DFT results

Compound; Case; Method; Remark; Quadrupole coupling C_Q of ⁶⁷Zn [MHz]; Field-gradient asymmetry η
InGaZnO4 (amorphous); "Zn atom (with a share of the trapped electrons; neighbours O at 1.94, 1.99 and 1.99 Å; nearest metal In at 2.58 Å; 2.2 Å from the defect) at an O vacancy holding one H (charge -1; as H on metal; the missing O was bonded to 1 In and 3 Zn; nearest metals In at 1.4 Å, Zn at 2.2 Å, Zn at 2.4 Å, Zn at 3.0 Å and In at 3.2 Å)"; LAK on r²SCAN geometries; "such values missed their lab check; a learned potential made the glass; metals trap two of the electrons, and in HSE06 such forms are almost never as stable as charge +1; includes a lasting rearrangement of the glass"; 11.5; 0.32